DFT results

orthorhombic CaNb2O4(100) on orthorhombic SrZrO3(010) by r²SCAN+rVV10 with HSE06 band edges -> valence band lineup (CaNb2O4 measured from SrZrO3) 3.65 eV, conduction band lineup (CaNb2O4 measured from SrZrO3) 0.443 eV
TaBa2O4 (space group I4/mmm) by DFT-r2SCAN -> atomic volume 16 Å^3/atom
Al0.5Ga0.5N/In0.25Al0.625Ga0.125N grown on GaN(10−10) by HSE06+SOC -> conduction band lineup (In0.25Al0.625Ga0.125N measured from Al0.5Ga0.5N) -0.529 eV, theoretical energy gap of Al0.5Ga0.5N 3.98 eV, theoretical energy gap of In0.25Al0.625Ga0.125N 3.35 eV
P-6m2 MoP(10-10) on P4/nmm BaHBr(001) by r²SCAN+rVV10 -> shortest film–substrate distance 2.97 Å, dipole-induced potential shift at the interface 0.293 eV